Calculated properties

| Formula | Symmetry | Case | Method | Result |
|---|---|---|---|---|
| manganese thiophosphate | R-3 | - | r²SCAN+rVV10 | average phonon frequency of the Mn atoms 132 cm-1; average phonon frequency of the P atoms 413 cm-1; average phonon frequency of the S atoms 250 cm-1 |
| SmSF | P4/nmm | hole transport | r²SCAN + SOC | thermopower at 900 K for a doping level of 1e+18 cm⁻³ 711 uV/K; thermopower at 900 K for a doping level of 1e+19 cm⁻³ 514 uV/K; thermopower at 900 K for a doping level of 1e+20 cm⁻³ 322 uV/K; thermopower at 900 K for a doping level of 1e+21 cm⁻³ 164 uV/K |